tetragonal TaNbCu3Al3 (P4mm, #99); rev-vdW-DF2; average DOS within approximately ±0.4 eV of the Fermi level 0.546 states/eV per atom
Ta5VC3 (P3m1), neutral V-on-Ta antisite (site 3 of 5), 36-atom cell; OFR2; average DOS within approximately ±0.4 eV of the Fermi level 0.355 states/eV per atom
trigonal Zr2S3 (P-31c, #163), neutral point defect S_i, calculated in a cell of 40 atoms; DFT-r2SCAN; average DOS within approximately ±0.4 eV of the Fermi level 0.415 states/eV per atom
tetragonal SrCd2Ge2 (I4/mmm, #139), neutral point defect C_i, calculated in a cell of 25 atoms; r2SCAN+SOC; average DOS within approximately ±0.4 eV of the Fermi level 0.307 states/eV per atom
monoclinic Ca2Rh2In7Sn (Cm, #8), distant dopant pair; DFT-HSE06; average DOS within approximately ±0.4 eV of the Fermi level 0.204 states/eV per atom
MnCoGe (P31m), neutral Co vacancy, 27-atom cell; DFT-PBEsol; average DOS within approximately ±0.4 eV of the Fermi level 0.669 states/eV per atom; spin polarization P close to the Fermi level -17.48 %; total spin moment per cell 33.05 μB; highest spin magnetic moment among all atomic sites 3.134 μB
hexagonal SrPtCu4 (P-6m2, #187), point defect Ca_Sr, 1 out of 6; DFT-PBEsol; average DOS within approximately ±0.4 eV of the Fermi level 0.288 states/eV per atom
Ir2Si (Fm-3m); SG4; average DOS within approximately ±0.4 eV of the Fermi level 0.799 states/eV per atom
monoclinic Sr3MgIn2 (P2/m, #10); DFT-PBEsol; average DOS within approximately ±0.4 eV of the Fermi level 0.686 states/eV per atom; isotropic shear modulus μ (Hill approximation) 17.35 GPa; Hill-averaged Young's modulus 43.12 GPa; polycrystalline Poisson's ratio ν (Hill average) 0.243; polycrystalline longitudinal sound velocity 3.426 km s⁻¹; v_t (polycrystal) 1.996 km s⁻¹
tetragonal ErCoIn5 (P4/mmm, #123), point defect Mn_Co, 1 out of 4; DFT-r2SCAN (remark: doubtful); average DOS within approximately ±0.4 eV of the Fermi level 0.684 states/eV per atom; spin polarization P close to the Fermi level -44.04 %; total spin moment per cell 13.23 μB; highest spin magnetic moment among all atomic sites 3.326 μB
orthorhombic Ti3HfCN3 (Amm2, #38), point defect Zr_Ti (next to 1 C and 5 N), with 8.33% zirconium; mTASK; average DOS within approximately ±0.4 eV of the Fermi level 0.313 states/eV per atom
tetragonal PtPd9Zn2 (P4/mmm, #123), point defect Ni_Pd (site 1 of 4), 1 out of 36; DFT-PBEsol; average DOS within approximately ±0.4 eV of the Fermi level 1.112 states/eV per atom; highest spin magnetic moment among all atomic sites 0.612 μB
Ti6GaSn2 (P31m); DFT-HSE06; average DOS within approximately ±0.4 eV of the Fermi level 0.621 states/eV per atom
SrAuAl6 (P4/mmm); DFT-r2SCAN; average DOS within approximately ±0.4 eV of the Fermi level 0.223 states/eV per atom
Ag2Al (P4/nmm); DFT-r2SCAN (remark: doubtful); average DOS within approximately ±0.4 eV of the Fermi level 0.350 states/eV per atom
Ca2Pt7GaP3 (I-4m2), neutral Ga-on-Pt antisite (site 1 of 4), 26-atom cell; WC; average DOS within approximately ±0.4 eV of the Fermi level 0.367 states/eV per atom
rhombohedral Sc4IrNiCu2 (R-3m, #166); DFT-HSE06; average DOS within approximately ±0.4 eV of the Fermi level 0.516 states/eV per atom
tetragonal CuAuSn (I4/mmm, #139); TM; average DOS within approximately ±0.4 eV of the Fermi level 0.305 states/eV per atom
monoclinic HfZrSeTe3 (Cm, #8), point defect Sb_Te (site 2 of 3), 1 out of 18; r2SCAN+D3(BJ)-ATM; average DOS within approximately ±0.4 eV of the Fermi level 0.190 states/eV per atom
monoclinic CaV4O10 (Pm, #6), point defect Hf_V (site 2 of 4), 1 out of 8; DFT-PBEsol (remark: doubtful: the cell isn't fully relaxed); average DOS within approximately ±0.4 eV of the Fermi level 0.227 states/eV per atom; spin polarization P close to the Fermi level 26.76 %; total spin moment per cell 0.923 μB; highest spin magnetic moment among all atomic sites 0.360 μB
cubic MoNi7 (Fm-3m, #225), point defect Pb_Mo, 1 out of 4; DFT-r2SCAN; average DOS within approximately ±0.4 eV of the Fermi level 1.082 states/eV per atom; spin polarization P close to the Fermi level -41.11 %; highest spin magnetic moment among all atomic sites 0.975 μB
AgAl7 (Fm-3m), Cd substituting for Ag, 1 in 4; rVV10 (remark: doubtful); average DOS within approximately ±0.4 eV of the Fermi level 0.367 states/eV per atom
triclinic Mo3ReS6Te2 (P1, #1); r2SCAN+D3(BJ); average DOS within approximately ±0.4 eV of the Fermi level 0.236 states/eV per atom
tetragonal Co2Ni7PtPd2 (I4mm, #107); DFT-r2SCAN; average DOS within approximately ±0.4 eV of the Fermi level 1.097 states/eV per atom; spin polarization P close to the Fermi level -72.11 %; highest spin magnetic moment among all atomic sites 2.035 μB